Simulation summary

Crystal & Space group & Case & Method & Remark & Computed energy gap [eV] \\
\hline
RbK₂Bi(112̄0) surface & P6̄m2, hexagonal & t_film = 15.4 Å & HISS+SOC & doubtful: the gap is so narrow that the bands may be crossed or inverted & 0.1 \\
Y₂IrIn(110) surface & P4/mmm, tetragonal & t_film = 7.3 Å & r²SCAN & - & 0.0 \\
LuH2Br & R-3m & sheet, 2 layers & HSEsol & - & 2.2 \\
CuIn₂Sn₂ & C2/c, monoclinic & - & GGA-PBEsol & - & 0.0 \\